We ran r2SCAN+rVV10 on the reaction O-H* + HfCpCl3 → O-HfCl3* + CpH (HfCpCl3 = trichloro(cyclopentadienyl)hafnium) on methylated a-SiO₂ representing SiOCH, with surface densities of 2.8 nm⁻² for Si-CH₃ and 1.4 nm⁻² for OH (1.45 nm² cell) (remark: this method missed its lab check on barriers; one patch of a glass that a learned potential made; the slab may have a lower form) and found that its energy barrier with respect to the adsorbed state is 1.20 eV and its ETS relative to the separated reactants is 0.41 eV.
When the reaction SiH4(g) + Cl* → H* + SiH3Cl(g) (exchange with a surface group; the two bonds swap partners) at a surface Si atom on Cl-covered Si(001)-2×1 (2.36 nm² cell) is calculated with ωB97M-V//r2SCAN+rVV10 with a CCSD(T) cluster correction (remark: not checked against measurements), the activation energy with respect to the adsorbed reactant is 1.72 eV, the ETS relative to separated reactants is 1.57 eV and the Ea,rev (from adsorbed products) is 1.65 eV.
When the reaction Si-H* + Ru(tmm)(CO)3 → Si-Ru(CO)3(tmm·H)* (Ru(tmm)(CO)3 = tricarbonyl(trimethylenemethane)ruthenium) on Si₀.₅Ge₀.₅(100)-(2×1):H (1 H per dimer atom) (1.22 nm² cell) is calculated with r2SCAN+rVV10 (remark: this method missed its lab check on barriers; from a constrained structure, not a true saddle; one random arrangement of the alloy), the energy barrier with respect to the adsorbed state is 1.65 eV and the ETS relative to the separated reactants is 1.22 eV.
We ran HSE06-D3(BJ)//r2SCAN+rVV10 on the reaction NH2* + HCOOH → O2CH* + NH3 on a-Si₃N₄ surface bearing 4.3 NH₂ groups and 4.3 NH groups per nm² (1.16 nm² cell) (remark: r2SCAN+rVV10 missed its lab check on barriers; its edge-sharing tetrahedra may be unusually reactive; one patch of a glass that a learned potential made; the slab has a lower form) and found that its energy barrier with respect to the adsorbed state is 1.00 eV and its ETS relative to the separated reactants is -0.04 eV.